Relaxed structures from a DFT study of Mg on Sc's site next to N on O's site in Sc2O3 (Ia-3)

They can include metastable forms and reference structures, such as a clean host or a free molecule. Learned potentials proposed many of the starting structures, and made any amorphous part.

A periodic cell (MgNO95Sc63, charge +3, net moment 1 μB), relaxed in HSE06:
160
Lattice="0 9.8249 9.8249 -9.8249 -9.8249 0 0 -9.8249 9.8249" pbc="T T T"
O -1.629 -1.16 0.994
O -3.873 -3.406 1.165
O -6.079 -5.985 1.52
Sc -2.475 -2.426 2.443
Sc -0.377 0.009 2.433
Sc -7.358 -7.375 2.473
Sc -4.565 -4.916 2.472
O -8.672 -8.761 3.375
O -6.081 -3.842 3.402
O -3.756 -1.071 3.41
O -5.994 -8.315 3.735
O -3.848 -6.423 3.741
O -1.075 -1.511 3.721
O -8.304 -6.084 3.843
O -3.396 -3.745 3.839
O -1.516 1.172 3.836
Sc -4.9 -2.455 4.572
Sc -0.004 2.451 4.56
Sc -7.405 -9.486 4.882
Sc -2.45 -5.252 4.888
Sc -7.333 -4.591 4.912
Sc -2.455 -0.346 4.913
Sc -4.948 -7.339 5.213
Sc -0.015 -2.458 5.251
O -3.432 -8.62 5.94
O -8.302 -10.998 5.981
O -6.426 -6.088 5.981
O -1.506 -3.765 5.982
O -3.397 1.182 5.984
O -8.762 -8.316 6.075
O -1.106 -6.476 6.096
O -5.969 -3.412 6.088
O -3.834 -1.517 6.088
O -1.067 3.416 6.081
O -8.655 -13.671 6.428
O -6.098 -8.768 6.408
O -3.759 -5.979 6.434
O -8.642 -3.862 6.412
O -1.159 -1.081 6.426
Sc -7.384 -12.281 7.329
Sc -4.623 -9.75 7.274
Sc -2.57 -7.295 7.335
Sc -9.473 -9.826 7.369
Sc -7.381 -7.369 7.374
Sc -5.268 -4.915 7.391
Sc -0.347 -4.928 7.362
Sc -7.331 -2.506 7.383
Sc -2.45 -2.464 7.369
Sc -4.555 -0.002 7.373
Sc -2.449 2.454 7.381
Sc -0.318 4.876 7.373
O -1.31 -9.211 8.203
O -8.656 -15.796 8.336
O -8.647 -5.986 8.309
O -3.735 -3.863 8.319
O -6.085 -1.074 8.302
O -1.16 1.07 8.312
O -5.887 -10.947 8.377
O -8.73 -1.53 8.638
O -1.116 6.451 8.595
O -6.497 -13.605 8.748
O -8.701 -11.343 8.659
O -3.806 -8.497 8.694
O -5.955 -6.462 8.652
O -1.052 -3.444 8.664
O -3.835 1.514 8.664
O -8.294 -8.666 8.754
O -1.517 -6.197 8.756
O -6.419 -3.76 8.761
O -3.389 -1.176 8.763
O -1.508 3.765 8.76
Sc -9.823 -7.377 9.48
Sc -4.895 -2.458 9.476
Sc -9.768 -17.117 9.578
Sc -5.134 -12.45 9.586
Sc -7.363 -10.164 9.848
Sc -7.365 -5.271 9.841
Sc -2.457 -4.577 9.833
Sc -2.455 0.343 9.83
Sc -2.455 5.273 9.844
Sc -7.373 -15.102 9.851
Sc -7.359 -0.374 9.851
Mg -2.486 -9.339 10.079
Sc -9.809 -12.289 10.175
Sc -4.912 -7.4 10.193
Sc -4.905 2.453 10.174
Sc -0.046 7.397 10.151
O -8.293 -13.568 10.913
O -6.438 -8.666 10.912
O -3.401 -6.079 10.886
O -8.332 -3.742 10.871
O -1.506 -1.177 10.924
O -6.444 1.165 10.879
O -3.398 3.757 10.882
O -8.751 -16.235 11.012
O -6.007 -11.349 11.032
O -1.06 -8.275 10.964
O -8.756 -6.427 10.992
O -3.826 -3.396 10.996
O -5.999 -1.522 10.982
O -1.065 1.512 10.991
O -8.659 -10.887 11.347
O -6.076 -5.992 11.341
O -1.156 -3.846 11.35
O -8.701 -1.074 11.316
O -3.752 1.073 11.346
O -1.182 5.994 11.307
O -3.788 -8.706 11.44
Sc -9.474 -14.737 12.293
Sc -7.369 -12.265 12.305
Sc -5.263 -9.805 12.314
Sc -7.378 -7.357 12.281
Sc -2.467 -7.354 12.294
Sc -9.483 -4.903 12.264
Sc -4.569 -4.914 12.275
Sc -7.398 -2.465 12.267
Sc -2.449 -2.479 12.279
Sc -5.288 0 12.255
Sc -0.349 0.01 12.28
Sc -2.455 2.473 12.255
O -8.668 -8.748 13.231
O -1.162 -5.971 13.226
O -6.087 -3.838 13.212
O -3.772 -1.07 13.2
O -1.169 3.854 13.222
O -8.754 -13.232 13.569
O -5.989 -8.292 13.592
O -3.843 -6.413 13.587
O -8.765 -3.398 13.562
O -1.536 1.181 13.647
O -6.436 -10.987 13.698
O -8.32 -6.073 13.671
O -3.403 -3.74 13.682
O -1.094 -1.485 13.677
O -6.442 -1.168 13.654
Sc -4.944 -2.469 14.368
Sc -0.007 2.466 14.379
Sc -2.561 -0.287 14.603
Sc -7.343 -9.445 14.707
Sc -2.462 -5.284 14.709
Sc -7.384 -4.558 14.715
Sc -9.734 -12.355 15.013
Sc -4.904 -7.368 15.099
O -8.345 -11.005 15.78
O -6.427 -6.064 15.813
O -1.485 -3.714 15.754
O -8.724 -8.286 15.909
O -5.978 -3.39 15.9
O -3.816 -1.507 15.934
O -6.087 -8.747 16.275
O -3.737 -5.935 16.281
O -1.25 -0.828 16.399
Sc -2.502 -2.673 17.067
Sc -9.198 -9.818 17.179
Sc -7.344 -7.322 17.192
Sc -5.285 -4.923 17.164
N -1.919 -0.445 17.521
O -3.802 -3.699 18.157
O -5.972 -6.415 18.482
O -8.373 -8.64 18.603

A periodic cell (MgNO95Sc63, charge +2, net moment 2 μB), relaxed in HSE06:
160
Lattice="0 9.8249 9.8249 -9.8249 -9.8249 0 0 -9.8249 9.8249" pbc="T T T"
O -3.868 -3.444 1.202
O -6.085 -5.991 1.511
Sc -7.354 -7.352 2.453
Sc -4.592 -4.956 2.469
Sc -0.276 0.107 2.541
Sc -2.534 -2.57 2.568
O -8.638 -8.75 3.412
O -6.084 -3.848 3.401
O -3.745 -1.097 3.376
O -1.086 -1.497 3.628
O -5.984 -8.307 3.746
O -3.843 -6.432 3.742
O -8.307 -6.077 3.844
O -3.412 -3.765 3.871
O -1.494 1.189 3.882
Sc -9.82 -7.333 4.59
Sc -4.95 -2.444 4.575
Sc -7.366 -9.468 4.915
Sc -2.446 -5.281 4.927
Sc -7.368 -4.566 4.913
Sc -2.468 -0.342 4.905
Sc -4.915 -7.336 5.241
Sc -0.002 -2.454 5.244
O -8.298 -10.989 5.976
O -3.416 -8.639 5.951
O -6.43 -6.079 5.983
O -1.509 -3.74 5.96
O -3.4 1.168 5.974
O -8.75 -8.306 6.083
O -1.069 -6.422 6.071
O -5.979 -3.398 6.08
O -3.845 -1.508 6.068
O -1.071 3.391 6.086
O -8.657 -13.648 6.423
O -6.094 -8.754 6.42
O -3.745 -5.974 6.422
O -8.653 -3.848 6.425
O -1.159 -1.066 6.379
Sc -7.366 -12.279 7.347
Sc -4.629 -9.726 7.295
Sc -2.443 -7.362 7.345
Sc -9.469 -9.825 7.366
Sc -7.38 -7.354 7.376
Sc -5.259 -4.909 7.373
Sc -0.353 -4.902 7.37
Sc -7.353 -2.452 7.351
Sc -2.462 -2.451 7.361
Sc -4.563 0 7.368
Sc -2.457 2.443 7.377
Sc -0.32 4.868 7.357
O -8.669 -15.812 8.303
O -1.156 -8.708 8.282
O -8.651 -5.992 8.314
O -3.747 -3.834 8.309
O -6.082 -1.063 8.317
O -1.161 1.054 8.308
O -5.926 -10.936 8.361
O -3.877 -8.368 8.633
O -1.064 -3.385 8.649
O -8.745 -1.533 8.634
O -1.048 6.38 8.621
O -8.708 -11.34 8.651
O -5.972 -6.438 8.658
O -3.397 -1.169 8.75
O -3.842 1.512 8.657
O -6.467 -13.598 8.759
O -8.294 -8.668 8.753
O -1.529 -6.077 8.758
O -6.432 -3.751 8.755
O -1.513 3.735 8.764
N -2.857 -11.179 9.379
Sc -9.812 -17.196 9.459
Sc -4.919 -2.455 9.477
Sc 0.001 2.438 9.483
Sc -5.053 -12.423 9.554
Sc -7.4 -15.118 9.828
Sc -7.356 -10.177 9.838
Mg -2.448 -8.999 9.837
Sc -7.339 -5.293 9.822
Sc -2.456 -4.55 9.825
Sc -7.383 -0.351 9.811
Sc -2.457 0.34 9.825
Sc -2.458 5.249 9.823
Sc -9.689 -2.592 10.092
Sc -9.82 -12.28 10.174
Sc -4.923 -7.373 10.195
Sc -4.915 2.439 10.166
O -2.023 -11.087 10.304
O -8.306 -13.575 10.896
O -6.432 -8.665 10.901
O -3.384 -6.077 10.895
O -8.278 -3.769 10.884
O -1.517 -1.169 10.901
O -6.445 1.159 10.899
O -3.4 3.736 10.887
O -8.761 -16.261 10.995
O -5.994 -11.36 11.014
O -1.027 -8.356 11.031
O -8.755 -6.427 10.992
O -3.851 -3.384 11.001
O -6.033 -1.514 10.998
O -1.072 1.512 10.993
O -8.657 -10.888 11.334
O -6.07 -5.987 11.347
O -1.166 -3.834 11.342
O -8.819 -1.106 11.286
O -3.753 1.055 11.341
O -1.162 6.071 11.312
O -3.755 -8.705 11.378
Sc -9.478 -14.733 12.279
Sc -7.385 -12.277 12.299
Sc -5.251 -9.809 12.279
Sc -7.371 -7.373 12.288
Sc -2.468 -7.358 12.311
Sc -9.476 -4.927 12.288
Sc -4.561 -4.902 12.28
Sc -7.375 -2.452 12.301
Sc -2.452 -2.452 12.29
Sc -5.27 0.001 12.285
Sc -0.351 0 12.282
Sc -2.458 2.443 12.274
O -8.66 -8.751 13.22
O -1.166 -5.971 13.232
O -6.085 -3.822 13.223
O -1.173 3.857 13.201
O -3.755 -1.066 13.27
O -8.758 -13.223 13.571
O -5.98 -8.305 13.575
O -3.845 -6.421 13.58
O -8.767 -3.397 13.561
O -1.069 -1.509 13.582
O -6.429 -10.987 13.677
O -8.314 -6.069 13.664
O -3.407 -3.74 13.69
O -6.443 -1.164 13.672
O -1.516 1.169 13.676
Sc -9.821 -7.372 14.381
Sc -4.915 -2.455 14.403
Sc -7.37 -9.467 14.737
Sc -2.469 -5.282 14.724
Sc -7.371 -4.56 14.736
Sc -2.447 -0.343 14.746
Sc -9.789 -12.27 15.076
Sc -4.919 -7.373 15.093
O -8.31 -10.987 15.798
O -6.43 -6.072 15.806
O -1.498 -3.769 15.775
O -8.763 -8.306 15.899
O -5.975 -3.398 15.91
O -3.831 -1.501 16.018
O -6.081 -8.752 16.254
O -3.744 -5.972 16.272
O -1.171 -1.1 16.274
Sc -2.39 -2.579 17.076
Sc -9.49 -9.81 17.195
Sc -7.37 -7.375 17.186
Sc -5.269 -4.932 17.183
O -3.759 -3.776 18.155
O -5.986 -6.431 18.482
O -8.306 -8.665 18.574

A periodic cell (MgNO95Sc63, charge +1, net moment 1 μB), relaxed in HSE06:
160
Lattice="0 9.8249 9.8249 -9.8249 -9.8249 0 0 -9.8249 9.8249" pbc="T T T"
O -3.888 -3.483 1.205
O -6.085 -5.994 1.514
Sc -7.357 -7.351 2.452
Sc -4.586 -4.955 2.474
Sc -2.543 -2.518 2.487
Sc -0.285 0.106 2.531
O -8.642 -8.749 3.414
O -6.083 -3.848 3.403
O -3.754 -1.083 3.384
O -1.089 -1.494 3.62
O -5.982 -8.304 3.749
O -3.837 -6.437 3.75
O -8.304 -6.076 3.846
O -3.402 -3.75 3.85
O -1.497 1.192 3.877
Sc -9.822 -7.333 4.586
Sc -4.936 -2.449 4.568
Sc -7.362 -9.467 4.92
Sc -2.447 -5.269 4.92
Sc -7.366 -4.562 4.916
Sc -2.468 -0.344 4.895
Sc -0.001 -2.451 5.24
Sc -4.907 -7.341 5.252
O -8.297 -10.987 5.978
O -3.407 -8.638 5.963
O -6.427 -6.079 5.984
O -1.508 -3.735 5.963
O -3.4 1.164 5.972
O -8.745 -8.303 6.083
O -1.068 -6.416 6.074
O -5.975 -3.396 6.082
O -3.842 -1.51 6.069
O -1.074 3.386 6.082
O -8.657 -13.645 6.422
O -6.08 -8.755 6.426
O -3.743 -5.97 6.426
O -8.646 -3.849 6.427
O -1.158 -1.063 6.375
Sc -4.611 -9.737 7.321
Sc -7.351 -12.281 7.366
Sc -9.464 -9.827 7.364
Sc -7.372 -7.356 7.38
Sc -2.439 -7.366 7.367
Sc -5.258 -4.908 7.373
Sc -0.35 -4.9 7.369
Sc -7.36 -2.451 7.355
Sc -2.458 -2.448 7.359
Sc -4.564 0.001 7.365
Sc -2.458 2.443 7.372
Sc -0.324 4.875 7.354
O -8.665 -15.805 8.306
O -1.144 -8.701 8.276
O -8.647 -5.996 8.312
O -3.745 -3.83 8.308
O -6.082 -1.062 8.315
O -1.16 1.048 8.307
O -5.956 -10.913 8.353
O -8.753 -1.527 8.638
O -1.022 6.344 8.63
O -8.715 -11.34 8.655
O -3.857 -8.375 8.651
O -5.968 -6.435 8.66
O -1.064 -3.378 8.65
O -3.396 -1.167 8.749
O -3.843 1.51 8.657
O -6.444 -13.585 8.758
O -8.295 -8.668 8.752
O -1.523 -6.065 8.76
O -6.428 -3.747 8.757
O -1.515 3.719 8.762
N -2.933 -11.283 9.3
Sc -9.823 -7.386 9.479
Sc 0 -7.374 9.464
Sc -4.919 -2.452 9.475
Sc -4.962 -12.351 9.569
Sc -7.385 -15.1 9.823
Sc -7.352 -10.178 9.836
Mg -2.444 -9.172 9.839
Sc -7.351 -5.277 9.825
Sc -2.455 -4.544 9.826
Sc -7.389 -0.352 9.813
Sc -2.456 0.342 9.825
Sc -2.459 5.237 9.82
Sc -9.775 -2.536 10.096
Sc -9.818 -12.276 10.177
Sc -4.905 -7.376 10.193
Sc -4.915 2.439 10.17
O -2.019 -11.184 10.33
O -8.307 -13.571 10.896
O -6.433 -8.658 10.897
O -3.385 -6.064 10.895
O -8.308 -3.75 10.876
O -1.518 -1.167 10.9
O -6.444 1.157 10.902
O -3.396 3.718 10.89
O -8.762 -16.258 10.996
O -5.993 -11.35 11.02
O -1.04 -8.368 11.018
O -8.757 -6.424 10.99
O -3.85 -3.377 11
O -6.03 -1.515 10.996
O -1.07 1.511 10.994
O -8.658 -10.888 11.338
O -6.072 -5.979 11.346
O -1.166 -3.831 11.343
O -8.803 -1.086 11.294
O -3.753 1.049 11.342
O -1.174 6.037 11.326
O -3.76 -8.698 11.39
Sc -9.476 -14.732 12.28
Sc -7.379 -12.276 12.298
Sc -5.253 -9.802 12.278
Sc -7.37 -7.366 12.286
Sc -2.467 -7.359 12.293
Sc -9.483 -4.915 12.278
Sc -4.561 -4.9 12.282
Sc -7.387 -2.453 12.287
Sc -2.454 -2.448 12.292
Sc -5.274 -0.001 12.287
Sc -0.35 0 12.285
Sc -2.456 2.441 12.278
O -8.66 -8.748 13.219
O -1.163 -5.966 13.232
O -6.086 -3.819 13.221
O -1.171 3.85 13.206
O -3.756 -1.063 13.27
O -8.756 -13.222 13.572
O -5.984 -8.299 13.576
O -3.843 -6.415 13.578
O -8.767 -3.392 13.561
O -1.069 -1.512 13.577
O -6.43 -10.986 13.679
O -8.313 -6.065 13.664
O -3.406 -3.734 13.688
O -6.445 -1.162 13.669
O -1.514 1.166 13.678
Sc -9.821 -7.366 14.383
Sc -4.913 -2.451 14.408
Sc -7.369 -9.466 14.738
Sc -2.462 -5.266 14.736
Sc -7.37 -4.556 14.737
Sc -2.446 -0.344 14.755
Sc -9.802 -12.276 15.083
Sc -4.916 -7.364 15.092
O -8.304 -10.987 15.801
O -6.429 -6.067 15.807
O -1.491 -3.759 15.794
O -8.756 -8.3 15.899
O -5.974 -3.393 15.908
O -3.829 -1.498 16.018
O -6.079 -8.749 16.255
O -3.743 -5.979 16.267
O -1.155 -1.08 16.253
Sc -9.487 -9.805 17.195
Sc -7.368 -7.366 17.189
Sc -5.261 -4.915 17.198
Sc -2.382 -2.511 17.161
O -3.742 -3.817 18.148
O -5.982 -6.43 18.485
O -8.301 -8.659 18.577

A periodic cell (MgNO95Sc63, charge +3, net moment 1 μB), relaxed in DD-r2SCAN (23.5% exact exchange):
160
Lattice="0 9.7988 9.7988 -9.7988 -9.7988 0 0 -9.7988 9.7988" pbc="T T T"
O -1.629 -1.153 0.983
O -3.865 -3.396 1.164
O -6.065 -5.966 1.516
Sc -2.471 -2.419 2.436
Sc -0.378 0.011 2.423
Sc -7.341 -7.353 2.465
Sc -4.556 -4.902 2.466
O -8.651 -8.736 3.364
O -6.067 -3.83 3.392
O -3.746 -1.066 3.4
O -5.978 -8.291 3.725
O -3.838 -6.406 3.731
O -1.072 -1.505 3.708
O -8.283 -6.065 3.833
O -3.387 -3.733 3.829
O -1.515 1.172 3.824
Sc -0.005 2.446 4.549
Sc -4.888 -2.447 4.561
Sc -7.387 -9.459 4.868
Sc -2.445 -5.234 4.878
Sc -7.316 -4.577 4.898
Sc -2.45 -0.341 4.899
Sc -4.935 -7.318 5.199
Sc -0.016 -2.449 5.234
O -3.421 -8.597 5.929
O -8.281 -10.966 5.964
O -6.411 -6.07 5.965
O -1.504 -3.752 5.966
O -3.388 1.182 5.967
O -8.741 -8.291 6.058
O -1.103 -6.456 6.08
O -5.954 -3.4 6.071
O -3.826 -1.51 6.072
O -1.064 3.409 6.064
O -8.633 -13.633 6.411
O -6.084 -8.742 6.391
O -3.75 -5.962 6.416
O -8.62 -3.849 6.396
O -1.157 -1.074 6.408
Sc -7.364 -12.245 7.312
Sc -9.451 -9.797 7.349
Sc -4.616 -9.724 7.257
Sc -2.56 -7.277 7.321
Sc -0.345 -4.912 7.342
Sc -2.445 -2.455 7.349
Sc -7.363 -7.347 7.353
Sc -5.252 -4.9 7.37
Sc -7.313 -2.496 7.362
Sc -4.546 0.001 7.354
Sc -2.444 2.45 7.361
Sc -0.316 4.867 7.353
O -1.304 -9.156 8.167
O -8.634 -15.753 8.312
O -8.624 -5.967 8.287
O -3.725 -3.85 8.296
O -6.071 -1.068 8.28
O -1.159 1.069 8.29
O -5.877 -10.915 8.354
O -8.681 -11.31 8.637
O -5.939 -6.444 8.628
O -1.049 -3.43 8.641
O -8.711 -1.523 8.613
O -3.826 1.513 8.641
O -1.113 6.437 8.571
O -6.481 -13.566 8.725
O -8.273 -8.64 8.731
O -3.795 -8.474 8.674
O -1.516 -6.175 8.734
O -6.403 -3.748 8.739
O -3.381 -1.17 8.741
O -1.505 3.758 8.738
Sc -9.747 -17.075 9.549
Sc -9.797 -7.355 9.457
Sc -4.884 -2.45 9.453
Sc -5.119 -12.413 9.565
Sc -7.356 -15.059 9.824
Sc -7.345 -10.132 9.822
Sc -7.345 -5.253 9.814
Sc -2.45 -4.564 9.807
Sc -7.341 -0.368 9.824
Sc -2.449 0.343 9.804
Sc -2.45 5.259 9.817
Sc -9.785 -12.253 10.146
Mg -2.483 -9.314 10.05
Sc -4.893 2.448 10.145
Sc -0.047 7.379 10.121
Sc -4.899 -7.378 10.164
O -8.311 -3.729 10.84
O -6.428 1.165 10.849
O -8.271 -13.53 10.883
O -6.422 -8.64 10.883
O -1.062 -8.254 10.931
O -3.393 -6.061 10.856
O -1.504 -1.171 10.896
O -3.39 3.749 10.853
O -8.732 -16.193 10.981
O -5.992 -11.315 11.004
O -8.734 -6.408 10.963
O -3.817 -3.384 10.968
O -5.983 -1.516 10.953
O -1.062 1.511 10.963
O -8.638 -10.855 11.318
O -6.06 -5.972 11.311
O -1.154 -3.834 11.32
O -8.68 -1.068 11.285
O -3.742 1.071 11.317
O -1.18 5.981 11.278
O -3.776 -8.683 11.407
Sc -7.358 -7.334 12.249
Sc -9.461 -4.887 12.232
Sc -4.559 -4.898 12.242
Sc -7.379 -2.455 12.234
Sc -2.443 -2.469 12.248
Sc -5.272 0.002 12.223
Sc -0.347 0.013 12.249
Sc -2.448 2.469 12.223
Sc -9.451 -14.697 12.259
Sc -7.352 -12.23 12.274
Sc -5.248 -9.777 12.281
Sc -2.461 -7.332 12.26
O -8.645 -8.722 13.196
O -1.161 -5.953 13.189
O -6.071 -3.825 13.176
O -3.762 -1.064 13.167
O -1.167 3.847 13.187
O -8.733 -13.194 13.533
O -3.835 -6.394 13.55
O -8.743 -3.386 13.525
O -5.973 -8.266 13.555
O -8.298 -6.054 13.635
O -3.394 -3.727 13.648
O -1.091 -1.478 13.642
O -6.426 -1.163 13.618
O -1.532 1.182 13.614
O -6.42 -10.956 13.662
Sc -4.931 -2.459 14.331
Sc -0.007 2.463 14.343
Sc -2.552 -0.282 14.569
Sc -7.324 -9.419 14.669
Sc -2.455 -5.266 14.67
Sc -7.364 -4.545 14.677
Sc -9.711 -12.316 14.975
Sc -4.892 -7.345 15.056
O -8.322 -10.973 15.737
O -1.481 -3.703 15.711
O -6.41 -6.045 15.77
O -8.703 -8.26 15.866
O -5.961 -3.376 15.859
O -3.806 -1.5 15.895
O -6.073 -8.722 16.232
O -3.726 -5.915 16.238
O -1.248 -0.83 16.365
Sc -2.496 -2.662 17.02
Sc -9.177 -9.788 17.132
Sc -7.325 -7.3 17.147
Sc -5.27 -4.906 17.12
N -1.91 -0.43 17.484
O -3.793 -3.688 18.11
O -5.957 -6.395 18.434
O -8.348 -8.615 18.553

A periodic cell (MgNO95Sc63, charge +2, net moment 2 μB), relaxed in DD-r2SCAN (23.5% exact exchange):
160
Lattice="0 9.7988 9.7988 -9.7988 -9.7988 0 0 -9.7988 9.7988" pbc="T T T"
O -3.857 -3.432 1.198
O -6.069 -5.972 1.508
Sc -7.335 -7.332 2.448
Sc -4.581 -4.941 2.464
Sc -0.278 0.105 2.531
Sc -2.523 -2.558 2.556
O -8.616 -8.726 3.402
O -6.067 -3.837 3.391
O -3.734 -1.092 3.367
O -1.081 -1.493 3.62
O -5.968 -8.283 3.736
O -3.833 -6.415 3.733
O -8.284 -6.061 3.835
O -3.402 -3.753 3.86
O -1.491 1.186 3.871
Sc -9.793 -7.314 4.579
Sc -4.934 -2.438 4.565
Sc -7.347 -9.444 4.902
Sc -2.44 -5.264 4.914
Sc -7.348 -4.554 4.901
Sc -2.461 -0.338 4.892
Sc -4.903 -7.316 5.227
Sc -0.003 -2.446 5.228
O -3.406 -8.616 5.937
O -1.506 -3.728 5.944
O -8.276 -10.959 5.96
O -6.413 -6.062 5.967
O -3.39 1.167 5.958
O -8.728 -8.282 6.067
O -1.066 -6.405 6.056
O -5.962 -3.388 6.065
O -3.835 -1.504 6.053
O -1.068 3.383 6.07
O -8.634 -13.611 6.407
O -6.078 -8.729 6.404
O -3.735 -5.958 6.408
O -8.63 -3.837 6.41
O -1.157 -1.061 6.363
Sc -7.346 -12.245 7.328
Sc -9.446 -9.798 7.346
Sc -4.617 -9.701 7.277
Sc -2.437 -7.343 7.328
Sc -7.333 -2.444 7.332
Sc -2.455 -2.444 7.342
Sc -4.553 0.001 7.349
Sc -0.317 4.857 7.338
Sc -7.36 -7.334 7.356
Sc -5.243 -4.895 7.354
Sc -0.35 -4.889 7.35
Sc -2.45 2.437 7.357
O -8.646 -15.768 8.281
O -5.91 -10.906 8.34
O -1.157 -8.69 8.266
O -8.627 -5.974 8.292
O -3.737 -3.824 8.287
O -6.066 -1.058 8.294
O -1.158 1.052 8.287
O -8.685 -11.309 8.629
O -3.863 -8.35 8.614
O -5.954 -6.422 8.634
O -1.06 -3.374 8.626
O -8.724 -1.528 8.612
O -3.832 1.509 8.634
O -1.048 6.367 8.598
O -6.451 -13.561 8.736
O -8.271 -8.643 8.731
O -1.525 -6.061 8.735
O -6.415 -3.739 8.733
O -3.388 -1.165 8.728
O -1.509 3.727 8.741
Sc -9.787 -17.149 9.437
N -2.833 -11.151 9.376
Sc -5.039 -12.389 9.532
Sc -9.797 -7.366 9.46
Sc -4.906 -2.447 9.454
Sc -7.38 -15.075 9.803
Sc -7.336 -10.147 9.812
Mg -2.439 -8.978 9.814
Sc -7.32 -5.274 9.797
Sc -2.45 -4.539 9.8
Sc -7.363 -0.346 9.786
Sc -2.451 0.339 9.8
Sc -2.452 5.232 9.797
Sc -9.793 -12.246 10.145
Sc -9.671 -2.579 10.064
Sc -4.902 2.434 10.138
Sc -4.908 -7.353 10.166
O -1.996 -11.056 10.297
O -8.283 -13.537 10.867
O -6.414 -8.64 10.871
O -3.375 -6.06 10.865
O -8.258 -3.756 10.855
O -1.513 -1.165 10.871
O -6.428 1.157 10.87
O -3.39 3.727 10.858
O -8.739 -16.217 10.966
O -5.976 -11.328 10.986
O -1.025 -8.329 11.001
O -8.732 -6.409 10.963
O -3.84 -3.374 10.973
O -6.015 -1.51 10.969
O -1.068 1.51 10.965
O -8.633 -10.857 11.305
O -3.74 -8.686 11.345
O -6.054 -5.97 11.318
O -1.163 -3.824 11.313
O -8.792 -1.1 11.258
O -3.743 1.053 11.312
O -1.159 6.052 11.284
Sc -9.455 -14.693 12.247
Sc -5.234 -9.782 12.248
Sc -4.551 -4.888 12.248
Sc -0.348 0.001 12.25
Sc -2.451 2.438 12.242
Sc -7.366 -12.243 12.268
Sc -7.35 -7.352 12.255
Sc -2.46 -7.337 12.277
Sc -9.453 -4.912 12.255
Sc -7.357 -2.444 12.267
Sc -2.446 -2.444 12.258
Sc -5.254 0.001 12.252
O -8.636 -8.727 13.185
O -1.163 -5.954 13.196
O -6.069 -3.812 13.188
O -3.745 -1.061 13.235
O -1.17 3.848 13.167
O -8.735 -13.187 13.535
O -5.962 -8.282 13.539
O -3.836 -6.404 13.543
O -8.745 -3.386 13.525
O -1.065 -1.504 13.547
O -6.412 -10.956 13.642
O -8.291 -6.052 13.629
O -6.426 -1.16 13.637
O -1.513 1.167 13.641
O -3.396 -3.728 13.656
Sc -9.795 -7.35 14.345
Sc -4.902 -2.447 14.367
Sc -7.351 -9.443 14.699
Sc -2.461 -5.266 14.685
Sc -7.352 -4.549 14.696
Sc -2.44 -0.339 14.708
Sc -9.764 -12.237 15.034
Sc -4.906 -7.351 15.051
O -1.493 -3.758 15.733
O -8.288 -10.956 15.757
O -6.413 -6.054 15.764
O -8.74 -8.282 15.859
O -5.959 -3.387 15.868
O -3.822 -1.497 15.975
O -6.065 -8.728 16.212
O -3.733 -5.953 16.23
O -1.17 -1.096 16.233
Sc -2.385 -2.571 17.031
Sc -7.351 -7.354 17.141
Sc -5.253 -4.917 17.138
Sc -9.467 -9.784 17.151
O -3.75 -3.761 18.107
O -5.969 -6.413 18.433
O -8.284 -8.64 18.526
